First-principles data

ordered Hg₀.₅Zn₀.₅S₀.₅Se₀.₅ (space group R3m), +2% uniaxial strain along [0001], other dimensions held by DFT (r2SCAN) => computed energy gap 0.65 eV